Computed values

r²SCAN ΔSCF on r²SCAN+rVV10 geometries predicts that a surface Al atom (bonded to 3 O, and to Cl of the adsorbate; 0.4 Å above the adsorbate-free surface's top heavy atom) beside the adsorbed product of the step BCl3 → BCl2* + Cl* on Al2O3(0001) (α phase, clean surface) (θ = 0.73 nm⁻²) (remark: its lab check passed, but had no case like this; the product may have lower forms) has an Al 2p3/2 binding energy shift relative to the substrate peak of 1.31 eV, an initial-state term of ΔE_B(Al 2p3/2) relative to the substrate line of 0.99 eV and a final-state term of ΔE_B(Al 2p3/2) relative to the substrate peak of 0.32 eV. PBEsol ΔSCF on r²SCAN+rVV10 geometries predicts that a surface Al atom (bonded to 3 N, and to Cl of the adsorbate; level with the adsorbate-free surface's top heavy atom; one of 2 alike) beside reacted Si2Cl6 (split into Cl4Si2 (on Al and N) and 2 × Cl (on Al)) on clean AlN(10-10) slab (θ = 1.08 nm⁻²) (remark: its lab check passed, but had no case like this; other products may be lower) has an Al 2p3/2 binding energy shift relative to the substrate peak of 1.61 eV.